Task: estimate the PET-OMat-S (machine-learned potential) result for Na<sub>Ag</sub> (site 1 of 3) in silver tin selenide (Ag<sub>2</sub>SnSe<sub>3</sub>) (Fdd2, No. 43) (on 1 of 8 sublattice sites).
Answer: substitution energy -1.53 eV

Q: What does WC give for the (100) facet of intermetallic Fe<sub>5</sub>Ni<sub>7</sub> (C2/m, No. 12) (d<sub>slab</sub> = 5.3 Å)?
A: The density of states within about 0.2 eV of the Fermi level is 1.127 states/eV per atom, the spin polarisation near the Fermi level is -67.87 % and the largest spin moment on one atom is 3.069 μB.

Q: What does HSE06 give for molybdenum tantalum niobium arsenide (Mo<sub>2</sub>TaNbAs<sub>6</sub>) (Cm, No. 8) (remark: doubtful: it includes the strain energy of another functional's geometry)?
A: The formation energy is -0.39 eV per atom.

Q: What does PET-OMat-S (machine-learned potential) give for Ga<sub>Al</sub> (11-fold site) in intermetallic MgPtAl<sub>5</sub> (P4/mmm, No. 123) (on 1 of 20 sublattice sites)?
A: The substitution energy is 0.16 eV.

Q: What does EV93 give for zirconium platinum selenide (ZrPtSe<sub>4</sub>) (C2/m, No. 12)?
A: The theoretical smallest direct gap is 0.649 eV.

Task: estimate the r2SCAN result for Hf substituting for Zr (site 1 of 3) in Zr6NbC7 (R-3m) (1 in 18).
Answer: substitution energy -0.15 eV

Task: estimate the HSE06 result for a neutral Ti vacancy in Ti2Pd5 (P-1) (28-atom cell).
Answer: density of states within about 0.4 eV of the Fermi level 0.512 states/eV per atom

Task: estimate the HSEsol result for iron(II) oxide (FeO) (Fm-3m, No. 225) (remark: doubtful: the run may have ended in a false, metastable or unconverged electronic or spin state).
Answer: theoretical band gap 0.00 eV